DFT results

LDA on r²SCAN geometries predicts that slip by 1/2[1-10] on (111) in B1 N1 (F4̄3m) (shuffle-set slip, εzz = +3% (z along the slip-plane normal), with the work term for the corresponding constant stress) (remark: not checked against measurements; the crystal is soft or unstable, so it depends on the cell's height) has a unstable stacking fault energy (relaxed only along the normal) of 6458 mJ/m².
HSE06 on r²SCAN geometries predicts that slip by 1/6[11-2] on (111) in Se1 Zn1 (F4̄3m) (glide set, εxx = εyy = −2% with z along the slip-plane normal) (remark: not checked against measurements) has a unstable stacking fault energy (relaxed only along the normal) of 772 mJ/m² and a fault energy after the whole slip (relaxed only along the normal) of 7.8 mJ/m².